First-principles data

* Sr(OH)I·4H$_2$O [P$\bar{1}$]: r²SCAN+rVV10 shifted to the HSE06 gap direct absorption onset at α = 1 μm⁻¹ 4.70 eV, calculated absorption threshold measured from the band-gap energy 0.09 eV, direct absorption onset at α = 10 μm⁻¹ 5.78 eV, direct-transition absorption coefficient α(589 nm) 0.00 per μm, ideal solar cell efficiency η (thickness L = 0.5 μm, direct absorption) 0.0 %
* Ca1 Pd2 Zn9 [I4$_1$/amd]: DFT-r2SCAN zz component of the Ca electric-field-gradient tensor in its principal axis system 0.06 ×10²¹ V/m², η of the EFG at Ca 0.00, magnitude of the Ca quadrupole coupling constant 0.055 MHz, highest Ca NQR frequency 0.012 MHz, zz component of the Pd electric-field-gradient tensor in its principal axis system -3.71 ×10²¹ V/m², η of the EFG at Pd 0.83
* KNb3O6(SeO3)2 [Pbcm]: DFT-r2SCAN c-axis electron effective mass 0.50 m_0, m$_e$* along a 9.3 m_0, electron effective mass m$_e$* along the b direction 16 m_0
* Ba2Np2O7 [Imma]: r²SCAN shifted to the HSE06 gap calculated absorption threshold measured from the band-gap energy 0.25 eV, direct absorption onset at α = 10 μm⁻¹ 3.06 eV, direct-transition absorption coefficient α(589 nm) 0.00 per μm, ideal solar cell efficiency η (thickness L = 0.5 μm, direct absorption) 7.7 %